Computed values

## θ-Al$_2$O$_3$, vacancy-Hf pair ($\mathrm{V_{O}}$–$\mathrm{Hf_{Al}}$), charge 0, spin 1/2, on the Al site with 6 O at a mean 1.93 Å and the O site with 3 Al at a mean 1.79 Å, about Cs symmetry, nucleus: Al with 4 O at 1.74 to 1.80 Å, 5.07 Å from the atom with the most spin, mean of 2 alike
r2SCAN on HSE06 geometries results
²⁷Al quadrupolar coupling constant: 5.13 MHz
net spin within the atom's Voronoi cell: 0.004 electrons